Simulation summary

La7Nb3O30W4 (space group P-1) was studied in HSE06, where its E_form equals -3.0 eV atom⁻¹. Within r2SCAN+rVV10, RbRhBi3 (space group I4mm) is found to have an E_form of -0.3 eV atom⁻¹.